Computed values

We ran LAK on r²SCAN geometries on an O atom (bonded to 1 In, 1 Ga and 2 Zn at 1.95 to 2.48 Å) in amorphous In-Ga-Zn-O (In:Ga:Zn = 1:1:2) (defect-free, quenched sample 6) (remark: such values missed their lab check; a learned potential made the glass) and found that its quadrupole coupling C_Q of ¹⁷O is -3.87 MHz.
We ran ωB97M-V//ωB97X-D3(BJ) on the gas-phase dissociative ionization e⁻ + Si(iPr)F2 → Si(iPr)F + F⁺ + 2 e⁻ (remark: not checked against measurements) and found that its thermochemical threshold energy at 0 K is 22.50 eV.
We ran r²SCAN on wurtzite GaN with 33.3% Y on the cation sublattice ((0001) film at +3% biaxial strain, one quasi-random Ga32Y16N48 cell) (remark: not checked against measurements) and found that its static permittivity perpendicular to c (at fixed strain) is 12.93 and its static permittivity along c (at fixed strain) is 17.06.
When a complex of F in an interstitial position and an O atom occupying a C lattice site in 4H-carborundum (4H polytype, charge 0, spin 1/2, on the quasi-cubic site of C, about Cs symmetry, nucleus: C with 4 Si at 1.84 to 1.89 Å, 1.84 Å from the atom with the most spin, mean of 2 alike) is calculated with r²SCAN on HSE06 geometries, the net spin on the atom (in its Voronoi cell) is 0.021 electrons.
When Si-terminated IrSi(011) bearing a NH2 adlayer (axes b < a < c) (1.57 nm² cell) is calculated with optB88-vdW//rev-vdW-DF2 (remark: not checked against measurements; the surface itself rearranges; may be far too high, as forms that rebuild the surface were set aside), the mean formation energy per adsorbate (14.6 per nm², against NH3(g) and H2(g)) is -0.05 eV.
We ran scalar-relativistic PBE0 on the tungsten–gold neutral-atom pair in isolation (lowest electronic state found, relative to the separate atoms) (remark: not checked against measurements) and found that its interaction energy (0.45 Å apart) is 7689.0 eV, its interaction energy (0.5 Å apart) is 5387.4 eV, its interaction energy (0.6 Å apart) is 2739.2 eV, its interaction energy (0.7 Å apart) is 1507.3 eV, its interaction energy (0.8 Å apart) is 865.8 eV and its interaction energy (0.9 Å apart) is 512.7 eV.
When randomly placed Al atoms on W sites in W (Im-3m) (12.0 per 100 lattice sites) is calculated with PBEsol, the root-mean-square displacement of the atoms from their lattice sites is 0.04 Å and the largest principal strain against the perfect crystal at equal volume (in any cell, uncertain by up to 2 points) is 0.1 %.
When the reaction SiCl3CH3* → SiCl2CH3* + Cl* on Si-terminated MnP-type RhSi(011) (axes b < a < c) is calculated with rev-vdW-DF2 (remark: not checked against measurements), the reaction energy (each species adsorbed separately) is -1.10 eV.
When the elementary step Al(C2H5)3F* → Al(C2H5)2F* + C2H5* on IrAl(110) with mixed Al/Ir termination is calculated with rev-vdW-DF2 (remark: this method missed its lab check; a bond is so stretched that an adsorbate may be little more than its pieces), the activation barrier from the adsorbed reactant is 0.15 eV.
When the reaction Ru(CO)4(PH3)(g) + e⁻ → Ru(CO)3(PH3)⁺(g) + CO(g) + 2e⁻ is calculated with ωB97M-V//ωB97X-D3(BJ) (remark: not checked against measurements; far from the other functionals), the thermochemical threshold energy at 0 K is 7.97 eV.
When an ordered monolayer of the carboxylic acid C19H38O2 (R-COOH → RCOO* + ½ H2, R = octadecyl) on bare Mo(110) (4.09 molecules per nm², 2 per cell) is calculated with rev-vdW-DF2 (remark: this kind of calculation missed its lab check; such tilts were far too large; a carboxylate has bent over, and binds through its carbon too), the mean tilt of the tails from the surface normal is 46.5 degrees.
When the etch step (*O)3Si(OH) + H2O(g) → (*O)2Si(OH)2 + *OH (H2O breaking the Si-O back bond) on amorphous SiO2 with 1.4 free OH per nm² (at the Si that starts bonded to O at 1.62, O at 1.64, O at 1.64 and O at 1.66 Å, whose 1.66 Å bond breaks, 1.45 nm² cell) is calculated with r²SCAN+rVV10 (remark: one patch of a glass that a learned potential made; one site of one small amorphous model; other bonds change too; the surface is metastable, as it has a lower form), the length of the new Si-O bond in the product is 1.62 Å and the length of the new O-H bond in the product is 0.97 Å.
When a single Ga-for-Al substitution 2.1 Å under the mixed Al–Co termination of CoAl(110) is calculated with r²SCAN+rVV10 on rescaled rev-vdW-DF2 geometries (remark: the same calculation in rev-vdW-DF2 missed its lab check on pure metals; the slab may have a lower magnetic state; run without spin, though it may be magnetic), the substitution energy (Ga taken from gaseous GaH3 minus 3/2 H2, Al returned to solid Al) is -0.93 eV and the segregation energy (from the like site 4.1 Å deep, negative if this site is favored) is -0.05 eV.
We ran r²SCAN+rVV10 on one chlorine atom on defect-free free-standing single-layer hexagonal BN (remark: r2SCAN+rVV10 missed the one such barrier measured; bonds of the sheet break open; the atom probably desorbs more easily than it passes) and found that its barrier to pass through the sheet from where it lands is 9.40 eV.
We ran B3LYP-D4/C-PCM with no outer waters on [Sn(OH)(H2O)3]+ in water (distorted seesaw, singlet) and found that its bond length from Sn to hydroxide is 2.058 Å, its shortest bond length from Sn to water is 2.362 Å and its longest bond length from Sn to water is 2.512 Å.
When a wurtzite AlN(0001) capacitor with Ti-terminated TiB2(0001) electrodes under short-circuit boundary conditions (8 cation planes thick, AlB2-type TiB2 strained to fit the film, abrupt single-domain model, at the interface that the polarization points toward) is calculated with r²SCAN+rVV10 (remark: not checked against measurements), the areal density of contacts from the film's Al to the electrode's Ti is 36.0 per nm², the shortest length of contacts from the film's Al to the electrode's Ti is 2.88 Å and the mean length of contacts from the film's Al to the electrode's Ti is 2.88 Å.
We ran r²SCAN+rVV10 on the reaction OH* + aniline → NHPh* + H2O (surface group's replacement) on hydroxylated MgO(111), 13.1 bridging OH/nm² (0.91 nm² cell) and found that its Bader charge of the reacting O atom at the transition state is -1.41 e, its Bader charge of the reacting N atom at the transition state is -1.33 e and its Bader charge of the reacting H atom at the transition state is 0.58 e.
We ran LAK on r²SCAN geometries on an O atom (bonded to 1 In and 2 Ga; 2.93 Å from the defect) at an O vacancy holding one H (charge +1; as H on metal; the missing O was bonded to 1 In, 1 Ga and 1 Zn; nearest metals Zn at 1.8 Å, In at 2.2 Å, Ga at 2.7 Å, Zn at 3.3 Å and Zn at 3.7 Å) in amorphous In-Ga-Zn-O (In:Ga:Zn = 1:3:2) (remark: such values missed their lab check; a learned potential made the glass) and found that its quadrupole coupling C_Q of ¹⁷O is 4.48 MHz.
When adsorbed Ru cluster of size n = 3 on Rh(111) (unreacted with the surface) is calculated with r²SCAN+rVV10 (remark: this method missed its lab check; the slab's magnetism may be an artefact; its magnetic state differs between methods), the energy of the heaped or upright form less the flat-lying form is 1.77 eV.
We ran r²SCAN+rVV10 on polar orthorhombic HfO2 with Ce substituting for 6.25% of the cations (clamped to the polar phase's (111) plane at +3% biaxial strain, in its own lowest orientation, one quasi-random Hf30Ce2O64 cell) (remark: not checked against measurements) and found that its energy relative to the polar Pca21 film is 0.0 meV per formula unit.
We ran scalar-relativistic PBE0 on the sodium–lanthanum neutral-atom pair in isolation (lowest electronic state found, classical scattering by the repulsive part of the potential, by centre-of-mass energy) (remark: not checked against measurements) and found that its momentum-transfer cross section (at 100 eV) is 3.92 Å², its momentum-transfer cross section (at 300 eV) is 2.21 Å², its momentum-transfer cross section (at 1000 eV) is 1.12 Å² and its momentum-transfer cross section (at 3000 eV) is 0.527 Å².
We ran r²SCAN on an O atom (bonded to 3 Ga; 2.58 Å from the defect) at an O vacancy holding two H (charge 0; as two H on metals; the missing O was bonded to 3 Ga; nearest metals Ga at 1.6 Å, Ga at 1.8 Å, Ga at 2.7 Å, Ga at 2.8 Å and Ga at 3.4 Å) in amorphous-phase Ga2O3 (remark: such values missed their lab check; a learned potential made the glass) and found that its quadrupole coupling C_Q of ¹⁷O is 6.75 MHz and its field-gradient asymmetry η is 0.29.
When an In atom (bonded to 6 O at 2.13 to 2.22 Å) in amorphous In-Ga-Zn-O (In:Ga:Zn = 10:1:1) (defect-free, quenched sample 3) is calculated with LAK on r²SCAN geometries (remark: such values missed their lab check, which had only other elements; a learned potential made the glass), the quadrupole coupling C_Q of ¹¹⁵In is 140 MHz.
When the reaction HBr* + O* → OH* + Br* on Mo/N-terminated β-Mo2N(001) is calculated with rev-vdW-DF2 (remark: not checked against measurements), the reaction energy (each species adsorbed separately) is -1.85 eV.
We ran r²SCAN on Zn at the Σ13 (320)[001] symmetric tilt grain boundary in fcc Cu (substituting for Cu, 1.45 solute atoms per nm²) and found that its shortest Zn-Cu distance is 2.67 Å, its Bader charge of the Zn solute is 0.29 e and its expansion normal to the boundary, relative to the clean one is 0.03 Å.
When Cr on a lattice site in elemental silicon (Si) (net spin 2 μB at charge 0 and 3 μB at charge -1) is calculated with HSE06 (remark: may be a broken-symmetry spin state), the mass-weighted displacement ΔQ between the charge states (0/-1) is 2.38 amu^½ Å and the largest displacement of an atom between the charge states (0/-1) is 0.19 Å.
We ran rev-vdW-DF2//r²SCAN+rVV10 on Ta(NMe2)5 adsorbed on β-Si3N4(0001) with 6.0 F and 6.0 NH per nm² (coverage 0.67 per nm², intact) (remark: not checked against measurements) and found that its adsorption energy (negative if bound) is -0.58 eV.
We ran HSE06 on a near-interface C_Si defect in SiO2/4H-SiC(1-100) (2.0 Å into the 4H-SiC from interface 1, at a site bonded to 4 C) (remark: one site in one model; one charge is only metastable; this method missed its lab check) and found that its transition level above valence band of 4H-SiC (-1/-2) is 3.51 eV, its transition level below conduction band of 4H-SiC (-1/-2) is -0.38 eV, its transition level above valence band of amorphous SiO2 (-1/-2) is 5.67 eV and its transition level below conduction band of amorphous SiO2 (-1/-2) is 1.81 eV.
When wurtzite Al0.67Sc0.33N with 16.7% La on the cation sublattice ((0001) film at -2% biaxial strain, one quasi-random Al24Sc16La8N48 cell, uniform polarization reversal through the layered hexagonal structure) is calculated with r²SCAN+rVV10 (remark: this method missed its lab check; real films switch at far lower fields), the intrinsic coercive field from the path's steepest slope (forward) is 34.8 MV/cm and the intrinsic coercive field from the path's steepest slope (backward) is 32.2 MV/cm.
We ran r²SCAN+rVV10 on the reaction HfCp2Me2 → Hf(C5H5)2Me* + Me* (HfCp2Me2 = bis(cyclopentadienyl)dimethylhafnium) on amorphous MoO3 with 4.1 OH per nm² (a model of molybdenum's native oxide) (1.46 nm² cell) (remark: not checked against measurements; one patch of a glass that a learned potential made) and found that its reaction energy (from the separated reactants to the adsorbed products) is -2.05 eV.
We ran rev-vdW-DF2//r²SCAN+rVV10 on the reaction [C2F3O2]* + MoO2Cl2 → Cl* + [C2F3O2]MoO2Cl* at a full inhibitor layer of CF3COOH (bound by CF3COOH → C2O2F3* + ½ H2; 5.6 per nm²), less one molecule per cell, on bare TiN(100) slab (1.78 nm² cell) (remark: not checked against measurements; an unconfirmed saddle) and found that its transition-state energy (relative to the separated reactants) is 1.65 eV and its activation barrier (from the adsorbed state) is 2.94 eV.
We ran B2GP-PLYP-D3(BJ)//ωB97X-D3(BJ) on gaseous [MgF2]2 (name: magnesium difluoride dimer) (remark: not checked against measurements) and found that its adiabatic ionization energy is 12.21 eV, its vertical electron affinity is 0.54 eV, its adiabatic electron affinity (the anion is rearranged) is 1.36 eV and its anion vertical detachment energy (the anion is rearranged) is 2.40 eV.